{"compound": "CuMg4O5", "space_group": "Pnnm, no. 58", "method": "HSE06", "cell volume per atom [Å3/atom]": 9.4}
{"compound": "La2BiN", "space_group": "P4/nmm, no. 129", "system": "(100) face", "method": "PET-MAD, on structures that it relaxed and DFT didn't", "remark": "on (100), N next to La, H to La and N", "dissociation barrier of adsorbed NH3 (MLIP, on MLIP-relaxed structures) [eV]": 0.57, "transition-state energy for NH3 dissociation (MLIP energies and geometries) [eV]": -0.39}
{"compound": "Rh2AuZn2", "space_group": "Pmma, no. 51", "method": "r2SCAN", "enthalpy of formation [eV/atom]": -0.30}
{"compound": "Nb2Ni5Cu", "space_group": "P4/mmm", "method": "r2SCAN", "enthalpy of formation [eV/atom]": -0.20}
{"compound": "BeGaAlGeN4", "space_group": "Pc, no. 7", "method": "DD-RSH-CAM with spin-orbit coupling", "calculated difference between the lowest direct and fundamental band gaps (E_dir − E_g) in DD-RSH-CAM [eV]": 0.00}
{"compound": "PdHf8Ge4Te8", "space_group": "R-3m, no. 166", "method": "r²SCAN, Reuss's bound at 300 K", "bulk modulus in the Reuss approximation at T = 300 K from the r2SCAN meta-GGA [GPa]": 53.5}
{"compound": "Cs8RaTi2O9", "space_group": "P1, no. 1", "method": "r2SCAN", "cell volume per atom [Å3/atom]": 25.6}
{"compound": "HgSn11(C2O4)12", "space_group": "C2, no. 5", "method": "r²SCAN+rVV10", "cell volume per atom [Å3/atom]": 13.2}
{"compound": "Cs2MgI4", "space_group": "I4/mmm, no. 139", "method": "r²SCAN+rVV10", "G [GPa]": 5, "modulus of elasticity in tension [GPa]": 14}
{"compound": "CuBe4O5", "space_group": "P4_2/mmc, no. 131", "method": "r²SCAN+U", "mass per unit volume [g/cc]": 3.94, "energy above the lowest-energy combination of other phases [meV/atom]": 23}
{"compound": "Cd2Al4Cr3Te12", "space_group": "P-3m1", "method": "r²SCAN+rVV10", "remark": "the magnetic order is undecided", "net magnetic moment μ [Bohr magnetons per atom]": 0.47}
{"compound": "ScPd5Si", "space_group": "P4/mmm, no. 123", "system": "(112) face", "method": "RPBE", "E_ads(O) from RPBE [eV]": 0.10, "adsorption energy of CO calculated with the RPBE functional [eV]": -1.50, "RPBE ΔΔE_ads (O − CO) [eV]": 1.60}